bct Sn in I4/mmm
functional: DFT-PBE
mean density of states in a window of roughly ±0.4 eV centred on E_F: 0.551 states/eV per atom